At the r2SCAN level, MgO (F-43m) shows a calculated smallest direct gap of 4.336 eV. When MgO (Fm-3m) is measured, the band gap is 7.77 eV. According to RPBE+D4, luzonite-type Ga3AlAs4 (-1.2% biaxial strain in the (001) plane) has a calculated smallest direct gap of 1.124 eV. In experiments on Ga0.75Al0.25As (alloy, F-43m), the band gap is 1.81 eV (film, 300 K, direct, reflectivity). At the r2SCAN+rVV10 level, MgCdTe2 (I-42d) shows a calculated smallest direct gap of 2.103 eV. According to HSE06, Ge4STe3 (Pm) (+2% uniaxial strain along [001]) (remark: doubtful: the step to a band edge, which was taken from another method's bands, may not hold here) has a calculated smallest direct gap of 0.716 eV. At the HSEsol level, Ba2ScNbO6 (P4/mmm) shows a calculated smallest direct gap of 1.809 eV. At the PW91 level, Al2TaNbO8 (Cm) (-4.5% uniaxial strain along [010], other dimensions held) shows a calculated smallest direct gap of 3.900 eV. According to HSE06@PBE, orthorhombic BaBr2 (Pnma) has a calculated smallest direct gap of 5.547 eV. At the r2SCAN level, a two-dimensional (2D) nanosheet of bismuth sulfide (+1% biaxial strain in its plane) shows a calculated smallest direct gap of 1.736 eV. According to PW91, InTaCl8 (P2) has a calculated smallest direct gap of 2.631 eV. At the r2SCAN0 level, NaBaTiBiO6 (F-43m) (at 12 GPa) shows a calculated smallest direct gap of 3.892 eV. According to HSE06, GeSiCSn (Pmn21) (-2% uniaxial strain along [001]) has a calculated smallest direct gap of 0.782 eV. At the GW (G0W0 from PBE) level, rock-salt PbTe (Fm-3m) shows a calculated smallest direct gap of 1.095 eV. When PbTe (Fm-3m) is measured, the smallest direct gap is 0.32 eV (rocksalt, 300 K, direct). At the LDA level, BaTaNO2 (P4/mmm) shows a calculated smallest direct gap of 0.207 eV. According to r2SCAN, Mg2SSe (P-4m2) has a calculated smallest direct gap of 3.474 eV. At the GW (G0W0 from PBE) level, SnSiC2 (R3m) shows a calculated smallest direct gap of 2.868 eV. At the PBEsol0 level, PbSiC2 (P63mc) (on the lattice of SnSiC2) shows a calculated smallest direct gap of 3.728 eV.